First-principles data

hydroxylated monoclinic HfO2(-111), with 2.3 terminal OH and 2.3 bridging OH per nm², surface O atom (bonded to 3 Hf, and to Ti of the adsorbate; 1.3 Å below the adsorbate-free surface's top heavy atom) beside intact adsorbed Ti(OMe)4, coverage 0.76 per nm² | r²SCAN ΔSCF on r²SCAN+rVV10 geometries (remark: its lab check passed, but had no case like this; a bond of the surface opens) | O 1s core-level binding energy (CLBE, from the surface's pre-adsorption vacuum level, aligned to one measured peak): 535.69 eV | O 1s core-level shift with respect to the substrate line: 0.49 eV | O 1s CLS in the initial-state approximation, relative to the substrate peak: 0.51 eV | ΔBE_final(O 1s) vs. substrate peak: -0.02 eV
α-quartz SiO₂(101̄0) with 7.6 vicinal silanols per nm², surface O atom (bonded to Si, and to In of the adsorbate; accepting an H bond from O; 0.3 Å below the adsorbate-free surface's top heavy atom) beside the adsorbed product of the step O-H* + InMe3 → O-InMe2* + CH4, coverage = 0.76/nm2 | HSE06 ΔSCF on r²SCAN+rVV10 geometries (remark: its lab check passed, but had no case like this; the product may have lower forms) | O 1s core-level binding energy (CLBE, from the surface's pre-adsorption vacuum level, aligned to one measured peak): 536.42 eV | O 1s core-level shift with respect to the substrate line: -1.67 eV